DFT results

SiO2 α-quartz (0001) with 9.7 geminal Si–OH per nm², following replacement of 9.7 OH per nm² with Cl, one impact of a neutral 50 eV Ar atom, vertical incidence, aimed 0.1 Å from the highest Si, line passing 1.31 Å from an Cl at z = +1.5 Å and 0.10 Å from an Si at z = 0 (z up from the top), slab 0 K by r²SCAN+rVV10 on r²SCAN geometries (remark: not checked against measurements; one trajectory, not a mean) → net energy change of the relaxed slab plus any departed species at rest, relative to the pristine slab and the free projectile 9.55 eV
gallium(III) phosphide, Ir(Ga) by DFT-HSE06 → spectral width of the emission at T = 300 K (h⁺ capture, initial q = -1) 0.26 eV
SiH3SiHSiH3* on NbSi2(10-12) (Si-terminated) with 5.2 I per nm² pre-adsorbed, surface cell area 1.53 nm² by RPBE//rev-vdW-DF2 (remark: the same calculation in rev-vdW-DF2 missed its lab check on clean surfaces; the surface itself rearranges; the layer rearranges into a higher form than its reference, and a lower one may exist; an adsorbed state may be short-lived) → change in adsorption energy relative to the clean surface (positive = weaker binding) 1.34 eV
WN [Pm-3m], C trapped at a vacancy of N, C next to 4 W, including the vacancy's formation, C taken from diamond, removed N referred to the pure element by RPBE on rescaled r²SCAN geometries (remark: not checked against measurements) → heat of solution without zero-point correction 1.59 eV
interstitial Ni in amorphous La2O3, charge state +3, EF at midgap, averaged over the lowest-energy site of each cell by DFT-r2SCAN (remark: not checked against measurements; a learned potential made the glass; the glass settled further in some cells) → E_sol (ref. bulk Ni) 2.03 eV, solution energy relative to a free Ni atom -2.56 eV
La in place of Hf paired with a vacancy of O at the 180° domain wall on (110) in polar orthorhombic (Pca21) Hf0.5Zr0.5O2, with the tetragonal pattern reversed and the polar layers in register, cations ordered in planes that alternate along c, charge +1, defect at (0, 0, 0) and (0.25, -0.25, -0.25) of the non-polar parent's cell, 3-fold O site, one defect per 74 Å² of wall, wall moving with oxygen crossing the cation plane by HSE06 on r²SCAN+rVV10 geometries (remark: not checked against measurements; the defect changes its form as the wall passes; a layer can be half reversed, so the wall's places are only nominal; the wall slides freely from some places; depends on the cell's width; uncorrected for its images' field, which can attract the wall) → largest overall uphill energy for the domain wall to get past the defect, easier of the two directions 1.092 eV, highest overall energy barrier for domain-wall motion past the defect in the harder direction 1.535 eV
amorphous In-Ga oxide (In:Ga = 2:1), In atom (bonded to 6 O at 2.07 to 2.49 Å), defect-free, quenched sample 4 by r²SCAN with semicore states (remark: such values missed their lab check, which had only other elements; a learned potential made the glass) → ¹¹⁵In quadrupole coupling C_Q (eQV_zz/h) -242 MHz
reaction HfCp2Cl* → HfCpCl* + (Cp)* on Si-terminated HfSi(210) (axes b < c < a) by harmonic transition-state theory on optB88-vdW//rev-vdW-DF2 (remark: the same calculation in rev-vdW-DF2 missed its lab check on barriers) → decadic logarithm of the forward rate coefficient in s⁻¹ at 200 °C 9.5, decadic logarithm of the forward rate coefficient in s⁻¹ at 300 °C 10.1, decadic logarithm of the forward rate coefficient in s⁻¹ at 400 °C 10.5, log10 of the backward rate constant in site⁻¹ s⁻¹ at 300 °C and unit coverages 6.1
Mn on the Si site at the (011) twin boundary in MnP-type NiSi, 1.51 at/nm² of solute by PBEsol + Landauer transport (remark: the same calculation in r2SCAN missed its lab check on pure metals' clean boundaries; the solute hardly binds there; the solute's site lies off the boundary plane; what a magnetic solute adds depends strongly on the functional; may not be converged) → change in specific resistance relative to the clean grain boundary 0.39 fΩ m², area-normalized resistance 2.17 fΩ m², mean electron reflection probability 55.2 %, areal Landauer conductance 0.2550 ×10¹⁵ S/m²
amorphous InGaZnO_x (In/Ga/Zn molar ratio 3/2/1), Zn atom (bonded to 5 O; 3.86 Å from the defect) at an O vacancy (charge +2; the missing O was bonded to 1 In and 2 Ga; nearest metals Ga at 1.7 Å, In at 2.4 Å, Ga at 2.9 Å, Ga at 3.0 Å and In at 3.4 Å) by DFT-r2SCAN (remark: such values missed their lab check; a learned potential made the glass; includes a lasting rearrangement of the glass) → C_Q (e²qQ/h) of ⁶⁷Zn 20.6 MHz, ηQ 0.87
bare hexagonal La2O3(0001), band of the antisymmetric N-C stretch of CH3 bonded to N (mixed with the rock of CH3 bonded to N; one mode per cell) at the reacting site after the step SiMe3(NMe2) → SiMe3* + NMe2*, cell area 1.2 nm² by DFT-PBEsol (remark: such values missed their lab check in r2SCAN+rVV10; the product may have lower forms) → harm. freq. 1165 cm^-1
AlN(10-10) whose top Al and N atoms carry one OH and one H respectively, after Br has displaced 6.5 OH per nm², 0.93 nm² surface cell by r²SCAN+rVV10 (remark: from a provisional projection; the starting surface has a lower form) → mean ICOHP of the intact Al–N back bonds before modification, for surface Al bonded to 1 Br of the added atoms -5.43 eV, avg. ICOHP (Al–N back bonds, intact), after modification, surface Al bound to 1 added Br -5.31 eV